Calculated properties

| Crystal | Case | Method | Remark | Length of the shortest oxygen–gallium bond [angstrom] | Maximum O–Ga bond length [angstrom] | Surface–adsorbate O–Si bond length [angstrom] |
|---|---|---|---|---|---|---|
| bare β-Ga2O3(010) | surface O atom (bonded to 2 Ga, and to Si of the adsorbate; 0.2 Å above the adsorbate-free surface's top heavy atom) beside the adsorbed product of the step SiMe3(NMe2) → SiMe3* + NMe2*, coverage 0.73 per nm² | r2SCAN+rVV10 | the surface is metastable, as it has a lower form; the product may have lower forms | 1.93 | 2.11 | 1.69 |